trigonal KNaZnCdSbP [P3m1, no. 156] / DFT (PBEsol) / energy at which optical absorption first reaches 10 per micrometre: 1.498 eV / reflectance at 589 nm: 40.64 % / RI at 589 nm: 4.148 / extinction coefficient k at 589 nm: 1.204 / RI at 193 nm: 1.281 / extinction coefficient k at 193 nm: 1.836
MgSb4O8 [P-1], on the lattice of MgBi4O8 / DFT (r2SCAN) / energy at which optical absorption first reaches 10 per micrometre: 2.579 eV / reflectance at 589 nm: 22.81 % / RI at 589 nm: 2.826 / extinction coefficient k at 589 nm: 0.082 / RI at 193 nm: 1.782 / extinction coefficient k at 193 nm: 1.415
Al3GaN4 [Pm-3m] / DFT (PBEsol) / energy at which optical absorption first reaches 10 per micrometre: 5.241 eV / reflectance at 589 nm: 18.59 % / RI at 589 nm: 2.515 / extinction coefficient k at 589 nm: 0.020 / RI at 193 nm: 3.520 / extinction coefficient k at 193 nm: 0.836
orthorhombic ordered Cd₀.₂₅Mg₀.₇₅S [Pmm2, no. 25] / HSE03 / energy at which optical absorption first reaches 10 per micrometre: 4.404 eV / reflectance at 589 nm: 13.11 % / RI at 589 nm: 2.135 / extinction coefficient k at 589 nm: 0.000 / RI at 193 nm: 2.771 / extinction coefficient k at 193 nm: 1.265
monoclinic Zn₃Cd₅Se₄Te₄ [Cm, no. 8] / hybrid DFT (HSE06) / energy at which optical absorption first reaches 10 per micrometre: 3.070 eV / reflectance at 589 nm: 21.83 % / RI at 589 nm: 2.748 / extinction coefficient k at 589 nm: 0.120 / RI at 193 nm: 2.174 / extinction coefficient k at 193 nm: 2.272
Cs2RbAsF6 [Fm-3m] / HSEsol / energy at which optical absorption first reaches 10 per micrometre: 5.767 eV / reflectance at 589 nm: 5.219 % / RI at 589 nm: 1.592 / extinction coefficient k at 589 nm: 0.000 / RI at 193 nm: 1.684 / extinction coefficient k at 193 nm: 1.238
rhombohedral RbIF₆ [R-3m, no. 166] / hybrid DFT (HSE06) / energy at which optical absorption first reaches 10 per micrometre: 4.984 eV / reflectance at 589 nm: 6.245 % / RI at 589 nm: 1.666 / extinction coefficient k at 589 nm: 0.000 / RI at 193 nm: 1.002 / extinction coefficient k at 193 nm: 0.088
monoclinic lanthanum indium copper telluride (LaInCu₂Te₄) [P2/m, no. 10] / hybrid DFT (HSE06) / energy at which optical absorption first reaches 10 per micrometre: 1.611 eV / reflectance at 589 nm: 35.86 % / RI at 589 nm: 3.773 / extinction coefficient k at 589 nm: 0.866 / RI at 193 nm: 1.535 / extinction coefficient k at 193 nm: 2.056
alpha-PbO2-type SnO2 [Pbcn] / SCAN / energy at which optical absorption first reaches 10 per micrometre: 4.068 eV / reflectance at 589 nm: 13.13 % / RI at 589 nm: 2.136 / extinction coefficient k at 589 nm: 0.030 / RI at 193 nm: 2.278 / extinction coefficient k at 193 nm: 0.607; vs experimental value: SnO2 (tetragonal, P42/mnm): refractive index 1.996 (at 589 nm)
MgAl2SnO6 [P-3m1], at 4.5 GPa / HSE06+D3 / energy at which optical absorption first reaches 10 per micrometre: 6.495 eV / reflectance at 589 nm: 7.249 % / RI at 589 nm: 1.737 / extinction coefficient k at 589 nm: 0.013 / RI at 193 nm: 1.924 / extinction coefficient k at 193 nm: 0.144
rhombohedral lanthanum iron rhodium oxide (La₂FeRhO₆) [R-3, no. 148] / DFT (r2SCAN) / energy at which optical absorption first reaches 10 per micrometre: 1.369 eV / reflectance at 589 nm: 17.84 % / RI at 589 nm: 2.422 / extinction coefficient k at 589 nm: 0.286 / RI at 193 nm: 2.426 / extinction coefficient k at 193 nm: 1.143
tetragonal Ca₂AgCuS₂F₂ [P-4m2, no. 115] / evGW0@r2SCAN / energy at which optical absorption first reaches 10 per micrometre: 4.155 eV / reflectance at 589 nm: 16.47 % / RI at 589 nm: 2.366 / extinction coefficient k at 589 nm: 0.000 / RI at 193 nm: 2.386 / extinction coefficient k at 193 nm: 1.568